DFT results

- wurtzite magnesium telluride, magnesium-site tungsten (W_Mg), site fraction 1/36: r²SCAN unit-cell parameter a 4.569 Å, length of lattice vector c 7.473 Å, mean dopant–neighbour distance over the 4 closest atoms 2.765 Å, change in cell volume per atom -0.119 %
- Cd2SSe2Zn (Cmc21), zinc-site magnesium (Mg_Zn), site fraction 1/6: r²SCAN unit-cell parameter a 12.60 Å, b-axis lattice constant 7.218 Å, length of lattice vector c 6.764 Å, mean dopant–neighbour distance over the 4 closest atoms 2.495 Å, change in cell volume per atom 0.835 %